clean Pt(111) surface, surface Pt atom (bonded to H and 9 Pt, and to Si of the adsorbate; 0.1 Å above the adsorbate-free surface's top heavy atom; one of 2 alike) beside reacted SiH4 (split into SiH (on Pt) and 3 × H (on Pt)), coverage 0.94 per nm²
functional: r2SCAN+rVV10
remark: other products may be lower
Pt-H bond distance: 1.84 Å
minimum Pt–Pt bond length: 2.79 Å
d<sub>max</sub>(Pt–Pt): 2.87 Å
Pt–Si bond length to the adsorbate: 2.28 Å